Computed values

HiPr-amd adsorbed on Al/Ni-terminated NiAl(110), HiPr-amd: N,N'-diisopropylacetamidine; rev-vdW-DF2; d_min(N–Al), adsorbate N to surface Al: 2.03 Å; longest carbon-carbon bond length in the adsorbate: 1.53 Å; longest C-N bond length in the adsorbate: 1.49 Å
a-In-Ga-O (cation ratio In:Ga = 1:5), O atom (bonded to 3 Ga; 2.44 Å from the defect) at an O vacancy holding two H (charge +2; as one H on metal and a hydroxyl; the missing O was bonded to 3 Ga; nearest metals Ga at 2.0 Å, Ga at 2.2 Å, Ga at 2.6 Å, Ga at 3.2 Å and Ga at 3.4 Å); HSE06 on r2SCAN geometries (remark: such values missed their lab check; a learned potential made the glass); ¹⁷O NMR quadrupolar coupling parameter C_Q: 7.06 MHz